Computed values

Q: What does SOGGA11 give for NiSn4 [Fmmm]?
A: The density of states within about 0.4 eV of the Fermi level is 0.501 states/eV per atom.

Q: What does SOGGA give for zinc-blende SnGe?
A: The density of states within about 0.4 eV of the Fermi level is 0.062 states/eV per atom and the energy of mixing from Ge and Sn in the Fd-3m structure is 30.69 meV/atom.

Q: What does r²SCAN+rVV10 give for Ta3NbAs4O4 [P1]?
A: The density of states within about 0.4 eV of the Fermi level is 0.334 states/eV per atom.

Q: What does r²SCAN+rVV10 give for Ti4MoS5Se5 [P3m1]?
A: The density of states within about 0.4 eV of the Fermi level is 0.343 states/eV per atom.

Q: What does r2SCAN give for Ta2NbN3 [Ima2]?
A: The density of states within about 0.4 eV of the Fermi level is 0.111 states/eV per atom.

Task: estimate the PBEsol+SOC result for TiAg2Au [Fmmm].
Answer: density of states within about 0.4 eV of the Fermi level 1.071 states/eV per atom, largest spin moment on one atom 0.561 μB and largest orbital moment on one atom, in size 0.033 μB

Q: What does mBEEF give for WSTe [F-43m] (on the lattice of SnSTe)?
A: The density of states within about 0.4 eV of the Fermi level is 0.830 states/eV per atom.

Q: What does LDA+SOC give for LaCd2 [P6/mmm]?
A: The density of states within about 0.4 eV of the Fermi level is 0.791 states/eV per atom.

Q: What does HISS give for LaZnCd [P63/mmc]?
A: The density of states within about 0.4 eV of the Fermi level is 0.702 states/eV per atom and the highest zone-centre vibration of the computed cell is 155.0 cm⁻¹.

Q: What does PBEsol give for LaCePt2In6 [Amm2]?
A: The density of states within about 0.4 eV of the Fermi level is 1.345 states/eV per atom, the spin polarisation near the Fermi level is 48.75 % and the largest spin moment on one atom is 0.702 μB.

Task: estimate the PBEsol result for Ta4Nb4Ni3Pd [I4mm].
Answer: density of states within about 0.4 eV of the Fermi level 0.823 states/eV per atom and energy of mixing from TaNbPd and TaNbNi in the P4/nmm structure 10.81 meV/atom

Q: What does PBEsol+SOC give for Co3NiCu8 [P-3m1]?
A: The density of states within about 0.4 eV of the Fermi level is 0.802 states/eV per atom, the largest spin moment on one atom is 1.507 μB and the largest orbital moment on one atom, in size is 0.075 μB.

Task: estimate the HSE06 result for CoRu3Sn8 [P422].
Answer: density of states within about 0.4 eV of the Fermi level 0.430 states/eV per atom

Task: estimate the HSEsol result for Zr5VC6 [P-3m1].
Answer: density of states within about 0.4 eV of the Fermi level 0.194 states/eV per atom

Task: estimate the PBEsol result for Hf5Ta3V4 [I4mm].
Answer: density of states within about 0.4 eV of the Fermi level 1.317 states/eV per atom, highest zone-centre vibration of the computed cell 272.4 cm⁻¹ and energy of mixing from Ta2V and Hf2V in the P4/nmm structure 58.97 meV/atom

Task: estimate the HISS result for HfZrW2V4Ge4 [I4mm].
Answer: density of states within about 0.4 eV of the Fermi level 0.322 states/eV per atom